clean Cu(111), C atom (bonded to H, O and 2 C; C-O 1.42 Å, C-C 1.52 Å) of intact adsorbed Ti(OiPr)4, coverage 0.67 per nm²
functional: r2SCAN ΔSCF on r2SCAN+rVV10 geometries
remark: not checked against measurements; the hole is probably overscreened in this small cell; a charge-transfer final state, so the main line may lie higher
core-level C 1s binding-energy shift (relative to C bonded to H, O and 2 C in gaseous Ti(OiPr)4, after adding the adsorbate-free surface's work function): 1.06 eV
final-state (screening) part of the C 1s shift (relative to C bonded to H, O and 2 C in gaseous Ti(OiPr)4, after adding the adsorbate-free surface's work function): -1.20 eV

monoclinic ZrO2 [P21/c], C on O's site next to C on O's site, charge 0, on the O site with 4 Zr at 2.15 to 2.27 Å and the O site with 3 Zr at 2.05 to 2.16 Å, atom: C with 1 C at 1.37 Å and 4 Zr at 2.16 to 2.52 Å, part of the defect
functional: PBEsol ΔSCF on r2SCAN geometries
remark: such values missed their lab check; less sure, as charge may have moved towards the hole
ΔEB(C 1s) relative to C_i (q = +4): -8.57 eV

amorphous HfO2 with 6.7 OH per nm², C atom (bonded to H and 2 C; one of 3 alike) of intact adsorbed pyridine, coverage 0.84 per nm²
functional: HSE06 ΔSCF on r2SCAN+rVV10 geometries
remark: not checked against measurements; one small patch, and a learned potential made the glass
C 1s core-level shift relative to C bonded to H and 2 C in gas-phase pyridine, averaged over 3 such atoms: -0.81 eV

bare Ge(100) p(2×2) surface with tilted dimers, C atom (bonded to 2 H, C and Ga; C-C 1.52 Å, C-Ga 2.07 Å) of intact adsorbed GaEt3, coverage 0.78 per nm²
functional: r2SCAN ΔSCF on r2SCAN+rVV10 geometries
remark: not checked against measurements; at best metastable, as a reacted form is lower
C 1s core-level shift vs. C bonded to 2 H, C and Ga in gas-phase GaEt3: -1.31 eV
initial-state contribution to the C 1s core-level shift relative to C bonded to 2 H, C and Ga in gas-phase GaEt3: 1.05 eV
final-state (screening) part of the C 1s shift (relative to C bonded to 2 H, C and Ga in gaseous GaEt3): -2.36 eV

bare TiN(100), C atom (in C5H9O2; bonded to 3 H and C; one of 3 alike) of reacted tBuCOOH (split into C5H9O2 (on Ti) and H (on Ti)), coverage 0.86 per nm²
functional: RPBE ΔSCF on r2SCAN+rVV10 geometries
remark: not checked against measurements; other products may be lower; the hole is probably overscreened in this small cell; a charge-transfer final state, so the main line may lie higher
core-level C 1s binding-energy shift (relative to C bonded to 3 H and C in gaseous tBuCOOH, a mean over 3 such atoms, after adding the adsorbate-free surface's work function): -2.20 eV

structurally distorted (100)-oriented cubic TaN with a bare surface, C atom (bonded to 3 H and C; one of 3 alike) of intact adsorbed dicobalt hexacarbonyl tert-butylacetylene, coverage 0.65 per nm²
functional: RPBE ΔSCF on r2SCAN+rVV10 geometries
remark: not checked against measurements; the thin slab distorts; the surface is metastable, as it has a lower form; a lower magnetic state wasn't used; partly dissociated, with a bond stretched by over 18%; the slab is probably too thin, so it may be 0.4 eV off; the hole is probably overscreened in this small cell; a charge-transfer final state, so the main line may lie higher
core-level C 1s binding-energy shift (relative to C bonded to 3 H and C in gaseous CCTBA, after adding the adsorbate-free surface's work function): -2.52 eV

hydroxylated α-Al2O3(0001), with 15.3 bridging OH per nm², C atom (in a molecule with no bond to the surface; bonded to H and 2 C; one of 4 alike) of intact adsorbed benzotriazole, coverage 0.73 per nm²
functional: r2SCAN ΔSCF on r2SCAN+rVV10 geometries
remark: not checked against measurements
core-level C 1s binding-energy shift (relative to C bonded to H and 2 C in gaseous benzotriazole, a mean over 4 such atoms): -1.08 eV
initial-state part of the C 1s shift (relative to C bonded to H and 2 C in gaseous benzotriazole, a mean over 4 such atoms): -0.29 eV
final-state (screening) part of the C 1s shift (relative to C bonded to H and 2 C in gaseous benzotriazole, a mean over 4 such atoms): -0.79 eV

(111) surface of iridium with 25% of its fcc hollows occupied by oxygen in a 2×2 superstructure, C atom (bonded to O and Co; one of 4 alike) of intact adsorbed dicobalt hexacarbonyl tert-butylacetylene, coverage 0.98 per nm²
functional: r2SCAN ΔSCF on r2SCAN+rVV10 geometries
remark: not checked against measurements; at best metastable, as a reacted form is lower; a charge-transfer final state, so the main line may lie higher
core-level C 1s binding-energy shift (relative to C bonded to O and Co in gaseous CCTBA, a mean over 6 such atoms, after adding the adsorbate-free surface's work function): -1.08 eV
final-state (screening) part of the C 1s shift (relative to C bonded to O and Co in gaseous CCTBA, a mean over 6 such atoms, after adding the adsorbate-free surface's work function): -2.10 eV